[HSE06 hybrid DFT] Rb4GeO5 in P-1, neutral vacant O site: vacancy formation energy of the most electronegative element = 0.01 eV, total magnetic moment change ΔM upon vacancy formation = 0.00 Bohr magnetons
[r²SCAN+rVV10] MgCs2Br4 in I4/mmm, neutral vacant Br site: vacancy formation energy of the most electronegative element = 4.12 eV, total magnetic moment change ΔM upon vacancy formation = 1 Bohr magnetons
[r2SCAN meta-GGA] Fe3NiSi4 in R3, neutral Si vacancy: vacancy formation energy of the most electronegative element = 1.89 eV, total magnetic moment change ΔM upon vacancy formation = 4 Bohr magnetons
[r2SCAN meta-GGA] B4 magnesium selenide, neutral vacant Se site: vacancy formation energy of the most electronegative element = 4.57 eV, total magnetic moment change ΔM upon vacancy formation = 0.00 Bohr magnetons
[r2SCAN meta-GGA] Ni3FeGe4 in Pm, neutral vacant Ge site: vacancy formation energy of the most electronegative element = 1.89 eV, total magnetic moment change ΔM upon vacancy formation = 1.6 Bohr magnetons
[r2SCAN meta-GGA] AlBiBa2O6 in Fm-3m, neutral vacant O site: vacancy formation energy of the most electronegative element = 1.33 eV, total magnetic moment change ΔM upon vacancy formation = 0.00 Bohr magnetons
[r2SCAN meta-GGA] NbTaHf2C4 in I-4m2, neutral vacant C site: vacancy formation energy of the most electronegative element = 0.87 eV, total magnetic moment change ΔM upon vacancy formation = 0.00 Bohr magnetons